{"compound": "initially bare Ge(100), with buckled dimers (p(2×2)), then modified (added HBr: 1.6 per nm²)", "system": "recoil ejection of Br from the surface, kick along the outward normal to the Br atom, which has 1 Br-Ge bond to the surface and is outermost, 1.28 nm² cell at 0 K", "method": "PBEsol on r²SCAN geometries", "remark": "the same calculation in r2SCAN missed its lab check on differences between elements' cohesive energies", "energy to remove a neutral Br atom to infinity without relaxation [eV]": 3.46}
{"compound": "H interstitial in amorphous In-Ga-Sn-Zn-O with atomic ratio In:Ga:Sn:Zn = 2:1:1:2", "system": "average over sites", "method": "HISS", "remark": "a learned potential made the glass; not checked against measurements; leaves out levels buried in the valence band, so may be too shallow; some of its traps are shallow in r2SCAN, and may ionise in a larger cell", "filled Kohn-Sham defect level relative to the conduction band minimum, charge -1, as a hydroxyl beside two trapped electrons [eV]": -1.20}
{"compound": "amorphous InGaZnO4 with 6.9 OH per nm²", "system": "band of the Al-O stretch of OH bonded to Al, Ga and In (mixed with the Ga-O stretch of O bonded to Al, Ga and In; 2 modes per cell) at the reacting site after the step O-H* + O-AlMe2* → (O)2AlMe* + CH4 (earlier: AlMe3 monomer binds at O-H and loses Me as CH4), 1.2 nm² cell", "method": "rev-vdW-DF2", "remark": "one small patch, and a learned potential made the glass; the product may have lower forms", "mean internuclear distance r of the bonds taking part in the stretch [Å]": 1.845}
{"compound": "AlSc", "space_group": "No. 221", "system": "Ti-for-Al substitution, rich limits from the elemental reference phases or the onset of spontaneous vacancy formation, neglecting secondary compound phases", "method": "RPBE on r²SCAN geometries", "remark": "not checked against measurements", "dissolution energy of Ti from bulk Ti (Sc-rich) [eV]": -0.48, "dissolution energy of Ti from bulk Ti (Al-rich) [eV]": 0.39}
{"compound": "clean β-Ga2O3(010) slab", "system": "ordered monolayer of the phosphonic acid C12H27O3P (R-PO(OH)2 → RPO3H* + H*, R = dodecyl, H* on a surface anion)", "method": "r²SCAN+rVV10 on rev-vdW-DF2 geometries", "remark": "not checked against measurements; the uncoated surface has a lower, rebuilt form; a small difference, which magnifies errors; at one density or more, protons moved, so the layer isn't quite the equation's product; at one density or more, includes a rearrangement of the surface", "differential reaction energy per molecule from 1.46 to 2.91 molecules/nm² (negative = favorable) [eV]": -4.7, "differential reaction energy per molecule from 2.91 to 4.37 molecules/nm² (negative = favorable) [eV]": -3.3}
{"compound": "the reaction Ta(CH3)2* → Ta(CH2)(CH3)* + H* on N-terminated ε-TaN(10-11)", "method": "RPBE//rev-vdW-DF2", "ETS − EIS, with the adsorbed reactant as initial state [eV]": 0.59}
{"compound": "ferroelectric o-phase (Pca21) Hf0.5Zr0.5O2 (001) layer between two grounded Ta-terminated TaN (111) contacts", "system": "thickness 8 cation planes, ordered alloy, NaCl-type TaN strained to the film, abrupt single-domain model, cubic fluorite as the polarization reference, top interface with 1/2 additional H per outermost cation, polarization down (away from the top)", "method": "spin-polarized r²SCAN+rVV10 on geometries relaxed without spin", "remark": "not checked against measurements; an electrode reconstructed in the reference capacitor; includes any change in the interface's reconstruction", "energy of H addition to the stoichiometric interface, relative to H2 at 0 K, uncorrected [eV per H added]": -0.66}
{"compound": "the reaction H2O* → OH* + H* on Ir(111) precovered with 1.9 hfac per nm²", "system": "1.61 nm² cell, hfac: hexafluoroacetylacetonate", "method": "r²SCAN+rVV10//rev-vdW-DF2", "remark": "the same calculation in rev-vdW-DF2 missed its lab check on clean surfaces' barriers; the layer rearranges into a higher form than its reference, and a lower one may exist; any barrier to entering the layer is left out", "saddle-point energy with respect to the gaseous reactant [eV]": -0.03}